Calculated properties

Calculations on fluorine on the carbon sublattice at a threading edge dislocation with b = 1/3⟨11-20⟩ in SiC in P63mc (4H polytype, b = 1/3⟨11-20⟩, line direction [0001], slip plane (1-100), lowest-energy core found, defect spacing 10.1 Å along the line) with dielectric-dependent r2SCAN hybrid on r2SCAN geometries (remark: the same calculation in r2SCAN missed its lab check in Si; may not be converged with the cell's size; a better reconstructed core would probably bind less) yield a defect–dislocation binding energy at midgap EF, q = 0 at the core and q = +1 in the bulk, positive for attraction of 5.55 eV.
With dielectric-dependent r2SCAN hybrid on r2SCAN geometries, we obtain for Si-site Zr impurity at the 30-degree Shockley partial dislocation in Si in Fd-3m (Burgers vector 1/6⟨112⟩, line along ⟨110⟩, glide plane (111), core structure: glide set, with its core atoms paired along the line, one defect per 15.4 Å of line) (remark: the same calculation in r2SCAN missed its lab check) a binding energy to the dislocation in charge state 0 (positive = attractive) of 1.17 eV.
With dielectric-dependent r2SCAN hybrid on r2SCAN geometries, we obtain for Ga-core undissociated 60° dislocation with Te on the As site, in GaAs in F-43m (Burgers vector 1/2⟨110⟩, line along ⟨110⟩, glide plane (111), core structure: glide set, with a 5/7 ring and a single period, one defect per 16.0 Å of line) (remark: the same calculation in r2SCAN missed its lab check in Si; includes the potential of a charged line, which depends on the cell) a binding energy to the dislocation in charge state +1 (positive = attractive) of 0.34 eV.
With r2SCAN meta-GGA, we obtain for H interstitial at the P core of the perfect 60° dislocation in InP in F-43m (Burgers vector 1/2⟨110⟩, line along ⟨110⟩, glide plane (111), core structure: glide set, with a 5/7 ring and a single period, one defect per 16.7 Å of line) (remark: this method missed its lab check in Si; includes the potential of a charged line, which depends on the cell) a binding energy to the dislocation (positive = attractive) at a Fermi level 0.53 eV above the VBM of 1.48 eV and a binding energy to the dislocation (positive = attractive) at a Fermi level 0.89 eV above the VBM of 1.48 eV.